DFT results

At the r2SCAN level, O₃Sr₂Zn (C2/c) shows a shear modulus of elasticity of 46 GPa and a modulus of elasticity in tension of 118 GPa. According to PBEsol, Nb₅Si₃ (I4/mcm) has a calculated VBM–CBM gap of 0.00 eV. In experiments on it, the band gap is 0 eV (metallic, no gap).